CdAl<sub>2</sub>S<sub>2</sub>O<sub>2</sub> [Imma] was studied in SCAN (remark: doubtful: it includes the strain energy of another functional's geometry), where its energy of mixing ΔE<sub>mix</sub> (reference states: CdAl<sub>2</sub>O<sub>4</sub> and CdAl<sub>2</sub>S<sub>4</sub>, both in space group Fd-3m) equals 214.9 meV/atom.
Within SCAN, Cd<sub>2</sub>Al<sub>4</sub>S<sub>7</sub>O [R3m] (remark: doubtful: it includes the strain energy of another functional's geometry) is found to have an energy of mixing ΔE<sub>mix</sub> (reference states: CdAl<sub>2</sub>O<sub>4</sub> and CdAl<sub>2</sub>S<sub>4</sub>, both in space group Fd-3m) of 91.20 meV/atom.